Calculated properties

[r²SCAN+rVV10] amorphous phosphosilicate with a 1:8 phosphorus-to-silicon atom ratio (represented by Si₃₂P₄O₇₄), reaction P-O + CH3OH → P-OCH3 + H-O of one molecule with one P-O bond, transition-state structure at a typical bond of length 1.56 Å, where the P under attack has 4 O neighbors and the departing O has 1 P and 1 Si, at 124° to the bond (remark: the glass is a bond-switching model; the highest of 2 saddles; the H passes by way of another atom; a higher saddle may lie on the way): QTAIM charge of the attacked P center = 3.74 e, Bader effective charge of the departing O atom = -1.58 e, partial charge (Bader) on the molecule's O = -1.28 e, partial charge (Bader) on the transferred H = 0.65 e